DFT results

1. KHSe3 in P-1, (100) surface plane, 12.6 Å thin film: PBEsol+D3(BJ) (remark: doubtful: it includes the strain energy of another functional's geometry) specific surface energy 0.42 J/m²
2. L12 Rh3Sc, (111) surface plane, 6.7 Å thin film: r2SCAN+SOC specific surface energy 2.04 J/m²
3. BiPdMg2 in P4/mmm, (110) surface plane, 7.0 Å thin film: PET-OMat-S (machine-learned potential) specific surface energy 0.55 J/m²
4. Al5PtCo4 in P4/mmm, (110) surface plane, 5.9 Å thin film: r2SCAN (remark: doubtful) specific surface energy 2.08 J/m²
5. SnNi2Y2 in Immm, (010) surface plane, 11.1 Å thin film: HSE06 (remark: doubtful: it includes the strain energy of another functional's geometry) specific surface energy 1.26 J/m²
6. Mg5Pt3 in I4/mcm, (101) surface, 7.0 Å film: N12 (remark: doubtful: it includes the strain energy of another functional's geometry) specific surface energy 1.23 J/m²
7. ordered In0.5Ga0.5As in P-4m2, (100) surface plane, 14.5 Å thin film: HISS (remark: doubtful: it includes the strain energy of another functional's geometry) specific surface energy 0.65 J/m²
8. Hg5S2Te3 in I-4m2, (100) surface, 4.4 Å film: HSE06 (remark: doubtful: it includes the strain energy of another functional's geometry) specific surface energy 0.09 J/m²
9. IrNaS2 in P-3m1, (10-10) surface plane, 12.6 Å thin film: PBEsol specific surface energy 0.92 J/m²
10. Rb2PtTe2 in Immm, (100) surface, 6.0 Å film: r2SCAN specific surface energy 0.66 J/m²
11. ordered W0.8Mo0.2 in I4/m, (100) surface plane, 3.5 Å thin film: PET-OMAD-S (machine-learned potential) specific surface energy 3.66 J/m²
12. Zr8C3N2 in C2/m, (110) surface plane, 11.1 Å thin film: HSE06 (remark: doubtful: it includes the strain energy of another functional's geometry) specific surface energy 2.22 J/m²
13. HfZrSn in P4/nmm, (100) surface, 10.2 Å film: LDA (remark: doubtful: it includes the strain energy of another functional's geometry) specific surface energy 2.06 J/m²
14. Sc6N5 in C2/m, (110) surface plane, 4.5 Å thin film: MACE-MPA-0 (machine-learned potential) specific surface energy 1.56 J/m²
15. PdNi4 in C2/m, (001) surface, 15.9 Å film: PBEsol specific surface energy 2.77 J/m²
16. Sr6Sb3O2 in I4/mmm, (101) surface plane, 9.7 Å thin film: HSE06 (remark: doubtful: it includes the strain energy of another functional's geometry) specific surface energy 0.53 J/m²
17. InScTe2 in R-3m, (10-10) surface plane, 10.8 Å thin film: PBEsol specific surface energy 0.70 J/m²
18. NiNb2Ge2 in C2/m, (100) surface plane, 8.6 Å thin film: PET-OMat-S (machine-learned potential) specific surface energy 1.66 J/m²
19. CuPt in I41/amd, (001) surface plane, 3.8 Å thin film: PBEsol specific surface energy 2.16 J/m²
20. delta-titanium hydride in Fm-3m, (111) surface plane, 12.6 Å thin film: MACE-MPA-0 (machine-learned potential) specific surface energy 1.42 J/m²
21. IrHf2Si2 in P4/mbm, (100) surface plane, 12.4 Å thin film: LDA (remark: doubtful: it includes the strain energy of another functional's geometry) specific surface energy 2.43 J/m²
22. Zr4CoPt in I422, (100) surface, 13.0 Å film: EAM (force field) specific surface energy 1.73 J/m²
23. ordered LaGa0.8Al0.2 in P4/mmm, (101) surface plane, 10.9 Å thin film: HSE06 (remark: doubtful: it includes the strain energy of another functional's geometry) specific surface energy 1.15 J/m²
24. CrB-type scandium monosilicide, (100) surface plane, 5.9 Å thin film: r2SCAN+D3(BJ)-ATM specific surface energy 2.15 J/m²
25. CrV2B6 in P6/mmm, (10-10) surface plane, 17.8 Å thin film: rMS-RPBEl (remark: doubtful: it includes the strain energy of another functional's geometry) specific surface energy 3.09 J/m²
26. Nb2ZrBaO8 in P-3m1, (10-10) surface plane, 5.1 Å thin film: r2SCAN specific surface energy 1.77 J/m²
27. PdAg3 in Pmmn, (100) surface, 7.0 Å film: HSE06 (remark: doubtful: it includes the strain energy of another functional's geometry) specific surface energy 0.89 J/m²
28. PdRbF6 in R-3m, (11-20) surface plane, 3.9 Å thin film: r2SCAN specific surface energy 0.13 J/m²
29. RbCaCl3 in P4/mbm, (101) surface, 6.5 Å film: PBEsol specific surface energy 0.23 J/m²
30. ordered In0.6Ga0.4As0.2Sb0.8 in Imm2, (100) surface plane, 6.7 Å thin film: r2SCAN specific surface energy 0.53 J/m²
31. WTa2O6 in P42/mnm, (001) surface plane, 4.2 Å thin film: HSE06 (remark: doubtful: it includes the strain energy of another functional's geometry) specific surface energy 2.07 J/m²
32. L12 PuPd3 in Pm-3m, (111) surface, 4.7 Å film: PBEsol specific surface energy 1.56 J/m²